Simulation summary

With AMSET without the carriers' screening of phonons (r²SCAN's bands fitted to HSE06's, with spin-orbit coupling), we obtain for Cd₃MgSe₄ [P-43m] a μp at 600 K from AMSET of 9 cm²/Vs, an AMSET-calculated p-type power factor maximized over carrier concentration at 600 K of 8.7 μW/(cm K²), an AMSET-predicted Seebeck coefficient α at nh = 10¹⁹ cm⁻³ and T = 600 K of 437 μV/K, a peak p-type ZT at 600 K with an assumed lattice thermal conductivity of 0.38, a second-best-axis μp at 600 K computed with AMSET of 9 cm²/Vs and an inverse hole lifetime due to polar phonons in the impurity-free crystal at 600 K of 208.7 per ps.

With AMSET without the carriers' screening of phonons (r²SCAN's bands fitted to HSE06's, with spin-orbit coupling), we obtain for MgBeSi2P4 [I-4] a μp at 600 K from AMSET of 44 cm²/Vs, an AMSET-calculated p-type power factor maximized over carrier concentration at 600 K of 39.5 μW/(cm K²), an AMSET-predicted Seebeck coefficient α at nh = 10¹⁹ cm⁻³ and T = 600 K of 485 μV/K, a peak p-type ZT at 600 K with an assumed lattice thermal conductivity of 1.27, a second-best-axis μp at 600 K computed with AMSET of 43 cm²/Vs and an inverse hole lifetime due to polar phonons in the impurity-free crystal at 600 K of 43.8 per ps.